Calculations on TaTe2 [R-3m] (-3% uniaxial strain along [11-20]) with PBE+D3(BJ) yield a near-Fermi-level density of states (DOS, window half-width ≈ 0.2 eV) of 0.670 states/eV per atom, an average Fermi velocity of 4.822 10⁵ m/s, an energy difference ΔE with respect to the unstrained lattice of 6.683 meV atom⁻¹ and a uniaxial stress (tension positive) of -2.880 GPa.
With PBE+D3(BJ), we obtain for VHfTaS6 [P3m1] (under uniaxial strain of -1% in the [1-100] direction) a near-Fermi-level density of states (DOS, window half-width ≈ 0.2 eV) of 0.344 states/eV per atom, a spin polarisation in the vicinity of the Fermi level of 33.23 %, a largest on-site spin moment of 1.079 μ_B, an energy difference ΔE with respect to the unstrained lattice of 0.871 meV atom⁻¹ and a uniaxial stress (tension positive) of -1.428 GPa.
Calculations on Ge3Sn [C2/m] with DFT-LDA yield a near-Fermi-level density of states (DOS, window half-width ≈ 0.2 eV) of 0.083 states/eV per atom.
With optB86b-vdW, we obtain for vacancy-ordered double perovskite Rb2WCl6 [Fm-3m] (-3% biaxial strain in the (111) plane) a near-Fermi-level density of states (DOS, window half-width ≈ 0.2 eV) of 1.091 states/eV per atom.
With GGA-PBE, we obtain for RuCoNiSi6 [Imm2] a near-Fermi-level density of states (DOS, window half-width ≈ 0.2 eV) of 0.333 states/eV per atom.
Calculations on AuCuNiSn [Pmn2_1] (under uniaxial strain of +1% in the [001] direction) with GGA-PBEsol yield a near-Fermi-level density of states (DOS, window half-width ≈ 0.2 eV) of 0.458 states/eV per atom.
Calculations on Ge3SiC2 [P3m1] (at 1 GPa) with r2SCAN+SOC yield a near-Fermi-level density of states (DOS, window half-width ≈ 0.2 eV) of 0.271 states/eV per atom.
With GGA-PBEsol, we obtain for Nb3Mo3C4 [P4mm] (at 7.5 GPa) a near-Fermi-level density of states (DOS, window half-width ≈ 0.2 eV) of 0.467 states/eV per atom.